Calculated properties

A15 Nb3Al (Pm-3n), interstitial H | DFT-r2SCAN | H binding energy (one added atom) 0.43 eV | effective volume of one added hydrogen atom 3.2 Å^3 | change in the cell's net magnetic moment due to a single hydrogen interstitial 0.00 μB
ordered TiGe₁.₅Si₀.₅ (Pmma, no. 51), interstitial hydrogen | DFT-r2SCAN | H binding energy (one added atom) -1.05 eV | effective volume of one added hydrogen atom 4.4 Å^3 | change in the cell's net magnetic moment due to a single hydrogen interstitial 0.00 μB
HoCu₄Cd (F4̄3m, no. 216), interstitial hydrogen | DFT-r2SCAN (remark: 4f moments left out) | H binding energy (one added atom) -0.30 eV | effective volume of one added hydrogen atom 3.7 Å^3 | change in the cell's net magnetic moment due to a single hydrogen interstitial 0.00 μB
TbTi₂Ga₄ (I4/mmm, no. 139), interstitial hydrogen | DFT-r2SCAN (remark: 4f moments left out) | H binding energy (one added atom) 0.15 eV | effective volume of one added hydrogen atom 0.1 Å^3 | change in the cell's net magnetic moment due to a single hydrogen interstitial 10.10 μB